Computed values

Ni3Cu5 [Cm], +2.25% biaxial strain in the (001) plane, other dimensions held; MACE-MPA-0 (machine-learned potential); energy relative to the unstrained cell: 11.67 meV/atom; mean in-plane stress, positive in tension: 6.823 GPa
V2W5N7 [Amm2], +3% shear strain between [010] and [001]; PET-MAD-S 1.6 (machine-learned potential); energy relative to the unstrained cell: 4.158 meV/atom; shear stress: 4.713 GPa
HfCoNiSi2 [I-4m2], +1.5% uniaxial strain along [001]; MACE-MPA-0 (machine-learned potential); energy relative to the unstrained cell: 1.620 meV/atom; uniaxial stress, positive in tension: 2.561 GPa
hexagonal LaCl3 [P63/m], +3.6% biaxial strain in the (0001) plane, other dimensions held; PBE; energy relative to the unstrained cell: 10.50 meV/atom; mean in-plane stress, positive in tension: 1.683 GPa
YBa2Cu3O7 [Pmmm], -1% biaxial strain in the (001) plane; PET-MAD-S 1.6 (machine-learned potential); energy relative to the unstrained cell: 2.703 meV/atom; mean in-plane stress, positive in tension: -3.315 GPa
Sn3GeO8 [P2], +2% uniaxial strain along [010]; MACE-MPA-0 (machine-learned potential); energy relative to the unstrained cell: 2.771 meV/atom; uniaxial stress, positive in tension: 3.823 GPa
In3AlO6 [R3], -3.6% biaxial strain in the (0001) plane; PBE+D3(BJ); energy relative to the unstrained cell: 35.81 meV/atom; mean in-plane stress, positive in tension: -13.77 GPa
Pb4SnS3Te2 [I4mm], -2% uniaxial strain along [110]; PET-MAD-S 1.6 (machine-learned potential); energy relative to the unstrained cell: 4.419 meV/atom; uniaxial stress, positive in tension: -2.392 GPa
ZnSe [P4/nmm], -1.5% biaxial strain in the (001) plane; PBEsol+D3(BJ)-ATM; energy relative to the unstrained cell: 2.309 meV/atom; mean in-plane stress, positive in tension: -1.247 GPa
FeB-type YNi, +3.38% shear strain between [010] and [001]; SevenNet-0 (machine-learned potential); energy relative to the unstrained cell: 1.180 meV/atom; shear stress: 0.549 GPa
kesterite-type Cu2ZnSnS4, +3% shear strain between [001] and [110]; PET-MAD-S 1.6+D3(BJ) (machine-learned potential); energy relative to the unstrained cell: 2.137 meV/atom; shear stress: 1.224 GPa
cuprite Cu2O, +2.4% biaxial strain in the (001) plane; PBEsol; energy relative to the unstrained cell: 1.658 meV/atom; mean in-plane stress, positive in tension: 0.980 GPa
TaNbN2 [P-6], -0.8% biaxial strain in the (0001) plane; PET-OMat-S (machine-learned potential); energy relative to the unstrained cell: 2.970 meV/atom; mean in-plane stress, positive in tension: -5.143 GPa
CsSnI2Br perovskite [P4/mmm], +0.75% uniaxial strain along [100]; PET-MAD-S 1.6 (machine-learned potential); energy relative to the unstrained cell: 0.303 meV/atom; uniaxial stress, positive in tension: 0.279 GPa
willemite-II Si3N4 [I-43d], +1.12% shear strain between [001] and [110]; PBE; energy relative to the unstrained cell: 0.813 meV/atom; shear stress: 2.354 GPa
GeSiO4 [Cmmm], +2% uniaxial strain along [010]; LDA; energy relative to the unstrained cell: 4.890 meV/atom; uniaxial stress, positive in tension: 9.742 GPa